Computed values

| crystal | symmetry | case | theory | formation energy E_f [eV] |
|---|---|---|---|---|
| NaCdSbS3 | C2/c, No. 15 | v_S^× (6-fold site), 24-atom cell, from the pure elements | PET-OMat-S (machine-learned potential) | 1.91 |
| Mg9LaY2 | C2/m, No. 12 | v_Mg^× (site 2 of 3), 36-atom cell, from the pure elements | DFT (PBEsol) | 0.96 |